r2SCAN+rVV10 gives the etch step (*Si)Si(OH)3 + H2O(g) → *SiH + Si(OH)4(g) (H2O breaking the last Si-Si back bond; once the site has reacted with 2 H2O) on Si(100)-(2×1), with one H on each dimer atom (1.18 nm² cell) an equilibrium length of the newly formed Si-H bond in the optimized product structure of 1.48 Å.